TASK predicts that O at an interstitial site near the interface between (1-100)-oriented 4H-SiC and its SiO2 overlayer (0.0 Å into the 4H-SiC from interface 2, bonded to 2 Si at charge +1, bonded to 2 Si at charge -2) (remark: one site in one model; shallow levels aren't counted; the defect moves or rebonds away from this site) has a stable charge with the Fermi level at the VBM of 4H-SiC of 0.00 e and a stable charge with the Fermi level at the CBM of 4H-SiC of -2 e.